Simulation summary

At the HSE06 level, Er on Ga's site in beta-Ga2O3 in C2/m (on the 4i site with 6 O neighbours at a mean 2.00 Å) (remark: this charge state isn't settled) shows an Er–O nearest-neighbour bond length for charge +1 of 2.15 Å, a displacement of Er from the lattice site in charge state +1 of 0.20 Å, an Er–O nearest-neighbour bond length for charge 0 of 2.13 Å and a displacement of Er from the lattice site in charge state 0 of 0.15 Å.

According to DD-RSH-CAM, an erbium-on-titanium substitution (Er_Ti) in anatase (titanium dioxide) (remark: this charge state isn't settled) has an Er–O nearest-neighbour bond length for charge -1 of 2.13 Å and a displacement of Er from the lattice site in charge state -1 of 0.00 Å.